DFT results

We ran DFT (r2SCAN) on a Cu atom occupying a Sn lattice site in rutile tin dioxide in P42/mnm (net spin 2 μB at charge -1 and 1 μB at charge -2) (remark: one charge would lose its carrier to a band; such barriers missed their lab check, and real ones can be far lower) and found that its classical electron capture barrier at charge -1 from the configuration coordinate diagram is 0.42 eV and its classical hole trapping barrier from configuration-coordinate potential energy curves, defect charge -2 before capture is 0.82 eV.
When a Sc atom occupying an Al lattice site paired with an interstitial H atom in wurtzite aluminum nitride (net spin 0 μB at charge +1 and 1 μB at charge 0, in a metastable form at charge +1) is calculated with hybrid DFT (HSE06) (remark: one charge is never the lowest (negative U); one vibration describes it poorly; such barriers missed their lab check, and real ones can be far lower), the classical hole trapping barrier from configuration-coordinate potential energy curves, defect charge 0 before capture is 0.05 eV.
When a substitutional P dopant paired with a substitutional P dopant in diamond-cubic germanium in Fd-3m (net spin 0 μB at charge +2 and 1 μB at charge +1) is calculated with DD-r2SCAN (remark: the pair isn't bound at some charges; from an extrapolated curve; such barriers missed their lab check, and real ones can be far lower), the classical electron capture barrier at charge +2 from the configuration coordinate diagram is 0.13 eV, the Marcus barrier for conduction-band electron capture by the +2 charge state is 0.04 eV and the Marcus activation energy for hole capture by the defect in charge state +1 is 0.05 eV.
We ran DFT (r2SCAN) on an As atom occupying a Si lattice site paired with a vanadium atom occupying a Si lattice site in 4H-silicon carbide in P63mc (on the hexagonal site of Si and the quasi-cubic site of Si, net spin 1 μB at charge +1 and 2 μB at charge 0) (remark: such barriers missed their lab check, and real ones can be far lower) and found that its classical electron capture barrier at charge +1 from the configuration coordinate diagram is 0.80 eV, its Marcus barrier for conduction-band electron capture by the +1 charge state is 0.70 eV, its classical hole trapping barrier from configuration-coordinate potential energy curves, defect charge 0 before capture is 0.81 eV and its Marcus activation energy for hole capture by the defect in charge state 0 is 0.78 eV.
We ran HISS on an interstitial F atom in quartz (silica) in P3221 (net spin 0 μB at charge +1 and 1 μB at charge 0, in a metastable form at charge +1) (remark: the same atoms are lower as another defect; one vibration describes it poorly; from an extrapolated curve; such barriers missed their lab check, and real ones can be far lower) and found that its classical electron capture barrier at charge +1 from the configuration coordinate diagram is 0.15 eV, its Marcus barrier for conduction-band electron capture by the +1 charge state is 0.33 eV and its Marcus activation energy for hole capture by the defect in charge state 0 is 0.75 eV.
When Ca on Ga's site next to a vacancy of Ga in β-Ga2O3 in C2/m (on the Ga site with 4 O neighbours at a mean 1.84 Å and the Ga site with 6 O neighbours at a mean 2.00 Å, net spin 0 μB at charge -2 and 1 μB at charge -3, in a metastable form at charge -2) is calculated with DFT (r2SCAN) (remark: one charge is never the lowest (negative U); may be a broken-symmetry spin state; the pair isn't bound at some charges; an unsure charge correction; the carrier's state changes on the way, so the curve is extrapolated; from an extrapolated curve; such barriers missed their lab check, and real ones can be far lower), the classical electron capture barrier at charge -2 from the configuration coordinate diagram is 0.46 eV and the Marcus barrier for conduction-band electron capture by the -2 charge state is 0.65 eV.
We ran DD-r2SCAN on a Ti atom occupying a Si lattice site in sinoite (disilicon dinitride oxide) (net spin 2 μB at charge -2 and 1 μB at charge -3, in a metastable form at charge -2) (remark: one charge is never the lowest (negative U); such barriers missed their lab check, and real ones can be far lower) and found that its classical electron capture barrier at charge -2 from the configuration coordinate diagram is 0.61 eV and its Marcus barrier for conduction-band electron capture by the -2 charge state is 0.71 eV.
When a C atom occupying a Si lattice site paired with a Hf atom occupying a Si lattice site in β-silicon nitride (net spin 1 μB at charge +1 and 0 μB at charge 0, in a metastable form at charge 0) is calculated with hybrid DFT (HSE06) (remark: from an extrapolated curve; such barriers missed their lab check, and real ones can be far lower), the classical hole trapping barrier from configuration-coordinate potential energy curves, defect charge 0 before capture is 0.01 eV.
When a Ta atom occupying a Hf lattice site in HZO (HfZrO4) in Pc (net spin 2 μB at charge -1 and 1 μB at charge -2) is calculated with HISS (remark: one charge is never the lowest (negative U); the carrier changes its orbital on the way; from an extrapolated curve; such barriers missed their lab check, and real ones can be far lower), the classical electron capture barrier at charge -1 from the configuration coordinate diagram is 0.53 eV and the Marcus barrier for conduction-band electron capture by the -1 charge state is 0.33 eV.
We ran HISS on a Ge atom occupying a Mg lattice site in B1 magnesium oxide (net spin 0 μB at charge +2 and 1 μB at charge +1) (remark: one charge is never the lowest (negative U); such barriers missed their lab check, and real ones can be far lower) and found that its classical hole trapping barrier from configuration-coordinate potential energy curves, defect charge +1 before capture is 1.36 eV.
When a Sn atom occupying a Zr lattice site in monoclinic zirconium dioxide (net spin 1 μB at charge -1 and 0 μB at charge -2) is calculated with DFT (r2SCAN) (remark: one charge is never the lowest (negative U); the host also self-traps holes; such barriers missed their lab check, and real ones can be far lower), the classical hole trapping barrier from configuration-coordinate potential energy curves, defect charge -2 before capture is 1.61 eV and the Marcus activation energy for hole capture by the defect in charge state -2 is 1.68 eV.
We ran hybrid DFT (HSE06) on a P atom occupying a Si lattice site in zircon-type ZrSiO4 (net spin 0 μB at charge +1 and 1 μB at charge 0) (remark: one charge is never the lowest (negative U); from an extrapolated curve; such barriers missed their lab check, and real ones can be far lower) and found that its classical electron capture barrier at charge +1 from the configuration coordinate diagram is 0.02 eV and its Marcus barrier for conduction-band electron capture by the +1 charge state is 0.03 eV.
When Li on Ga's site next to Zn on Ga's site in wurtzite GaN in P63mc (net spin 1 μB at charge -2 and 0 μB at charge -3) is calculated with hybrid DFT (HSE06) (remark: the pair isn't bound at some charges; from an extrapolated curve; such barriers missed their lab check, and real ones can be far lower), the classical hole trapping barrier from configuration-coordinate potential energy curves, defect charge -3 before capture is 1.16 eV.
We ran hybrid DFT (HSE06) on a Mo atom occupying a Ti lattice site in rutile (titanium dioxide) (net spin 0 μB at charge +2 and 1 μB at charge +1) (remark: depends on the cell's size; from an extrapolated curve; such barriers missed their lab check, and real ones can be far lower) and found that its classical electron capture barrier at charge +2 from the configuration coordinate diagram is 0.00 eV.
When a Pd atom occupying a Ga lattice site in zinc-blende gallium arsenide in F-43m (net spin 3 μB at charge 0 and 2 μB at charge -1) is calculated with DD-r2SCAN (remark: the spin is unsure; from an extrapolated curve; such barriers missed their lab check, and real ones can be far lower), the classical electron capture barrier at charge 0 from the configuration coordinate diagram is 0.67 eV and the classical hole trapping barrier from configuration-coordinate potential energy curves, defect charge -1 before capture is 0.47 eV.
We ran DFT (r2SCAN) on a Co atom occupying a Ti lattice site in tetragonal STO (net spin 2 μB at charge +1 and 1 μB at charge 0) (remark: the same atoms are lower as another defect; the spin is unsure; depends on the cell's size; may include a distortion of the host itself; such barriers missed their lab check, and real ones can be far lower) and found that its classical hole trapping barrier from configuration-coordinate potential energy curves, defect charge 0 before capture is 0.08 eV.
When N on O's site next to Ta on Hf's site in monoclinic HfO2 in P21/c (on the O site with 3 Hf neighbours at a mean 2.08 Å, net spin 1 μB at charge +3 and 0 μB at charge +2, in a metastable form at charge +2) is calculated with hybrid DFT (HSE06) (remark: one charge is never the lowest (negative U); the pair isn't bound at some charges; the host also self-traps holes; such barriers missed their lab check, and real ones can be far lower), the classical hole trapping barrier from configuration-coordinate potential energy curves, defect charge +2 before capture is 0.05 eV and the Marcus activation energy for hole capture by the defect in charge state +2 is 0.04 eV.
When a Sn atom occupying a Ga lattice site paired with a vacancy on the In sublattice in IGZO (InGaZnO4) in P2/m (with its cations ordered, on the In site with 6 O neighbours at a mean 2.19 Å, net spin 2 μB at charge +2 and 1 μB at charge +1) is calculated with DD-r2SCAN (remark: the same atoms are lower as another defect; from an extrapolated curve; such barriers missed their lab check, and real ones can be far lower), the classical electron capture barrier at charge +2 from the configuration coordinate diagram is 0.44 eV and the classical hole trapping barrier from configuration-coordinate potential energy curves, defect charge +1 before capture is 0.00 eV.
When Cr on B's site in BN in F-43m (net spin 4 μB at charge -1 and 5 μB at charge -2) is calculated with DFT (r2SCAN) (remark: such barriers missed their lab check, and real ones can be far lower), the classical electron capture barrier at charge -1 from the configuration coordinate diagram is 0.09 eV and the Marcus barrier for conduction-band electron capture by the -1 charge state is 0.09 eV.
We ran HISS on Ag on Al's site in α-Al2O3 in R-3c (net spin 2 μB at charge 0 and 1 μB at charge -1) (remark: the carrier changes its orbital on the way; such barriers missed their lab check, and real ones can be far lower) and found that its classical hole trapping barrier from configuration-coordinate potential energy curves, defect charge -1 before capture is 1.05 eV and its Marcus activation energy for hole capture by the defect in charge state -1 is 0.78 eV.
We ran HISS on an Ag atom occupying a Ge lattice site in argutite (germania) (net spin 2 μB at charge -1 and 1 μB at charge -2) (remark: the carrier changes its orbital on the way; from an extrapolated curve; such barriers missed their lab check, and real ones can be far lower) and found that its classical electron capture barrier at charge -1 from the configuration coordinate diagram is 0.07 eV.
When an As atom occupying an O lattice site in B4 zinc oxide (net spin 1 μB at charge +4 and 0 μB at charge +3) is calculated with HISS (remark: it has rearranged away from the named sites; one charge is never the lowest (negative U); the same atoms are lower as another defect; an unsure charge correction; from an extrapolated curve; such barriers missed their lab check, and real ones can be far lower), the classical electron capture barrier at charge +4 from the configuration coordinate diagram is 0.52 eV.
When a N atom occupying an O lattice site in hafnon (hafnium silicate) (net spin 1 μB at charge +4 and 2 μB at charge +3) is calculated with DD-r2SCAN (remark: it has rearranged away from the named sites; the same atoms are lower as another defect; one charge is never the lowest (negative U); the spin is unsure; one vibration describes it poorly; from an extrapolated curve; such barriers missed their lab check, and real ones can be far lower), the classical hole trapping barrier from configuration-coordinate potential energy curves, defect charge +3 before capture is 0.50 eV.